Formula; Space group; Functional; Result
Pb7Ge9; P3m1; DFT (r2SCAN); DOS within ~0.4 eV of EF 0.244 states/eV per atom
IrNiLa2; Cm, #8; hybrid DFT (HSE06); "DOS within ~0.4 eV of EF 0.756 states/eV per atom; highest Γ-point phonon frequency of the simulation cell 264.1 cm^-1; enthalpy of mixing ΔH_mix from the R-3m end members LaIr and LaNi -32.68 meV/atom"
Cu2CdBaO4; Cmmm, #65; PBEsol+SOC; DOS within ~0.4 eV of EF 0.346 states/eV per atom
AlGa5N4As2; P3m1, #156; SCAN; DOS within ~0.4 eV of EF 0.092 states/eV per atom
La6As2SbBi2P; C2/m, #12; hybrid DFT (HSE06); "DOS within ~0.4 eV of EF 0.113 states/eV per atom; enthalpy of mixing ΔH_mix from the C2/m end members La6As2SbBi3 and La6As2SbP3 11.92 meV/atom"
AlScB4; Pmmm, #47; OFR2; "DOS within ~0.4 eV of EF 0.207 states/eV per atom; enthalpy of mixing ΔH_mix from the P6/mmm end members ScB2 and AlB2 -10.75 meV/atom"
Mg7ZnSn4; P-43m; PBEsol+D3(BJ); "DOS within ~0.4 eV of EF 0.156 states/eV per atom; shear modulus (VRH average) 21.81 GPa; Young's modulus E in the Hill approximation 57.04 GPa; elastic modulus C11 76.94 GPa; elastic modulus C12 35.73 GPa; elastic modulus C44 22.65 GPa"
La5YSnSiC2; Immm; DFT-PBEsol; "DOS within ~0.4 eV of EF 0.546 states/eV per atom; shear modulus (VRH average) 44.61 GPa; Young's modulus E in the Hill approximation 110.4 GPa; highest Γ-point phonon frequency of the simulation cell 432.0 cm^-1; isotropic Poisson ratio (VRH) 0.237; longitudinal wave velocity of the polycrystalline aggregate 4.598 km s⁻¹"
AlB2-type titanium diboride; -; HISS; DOS within ~0.4 eV of EF 0.106 states/eV per atom
Y2Co2RhGe; C2/m; DFT (r2SCAN); "DOS within ~0.4 eV of EF 0.855 states/eV per atom; highest Γ-point phonon frequency of the simulation cell 281.4 cm^-1; enthalpy of mixing ΔH_mix from the R-3m end members Y2Rh3Ge and Y2Co3Ge -2.583 meV/atom"
AuAg2Pd9; P-3m1, #164; N12; "DOS within ~0.4 eV of EF 1.088 states/eV per atom; enthalpy of mixing ΔH_mix from the Pm-3m end members Pd3Ag and Pd3Au -2.677 meV/atom"
Fe8Co2SnSi; I4/mmm; HSEsol; "DOS within ~0.4 eV of EF 0.336 states/eV per atom; spin polarisation of the electronic states near the Fermi level -26.73 %; highest spin magnetic moment among all atomic sites 3.181 μB"